Computed values

When Hf3Nb3N (Fd-3m) is calculated with DFT-r2SCAN, the average volume per atom is 17.4 Å3/atom.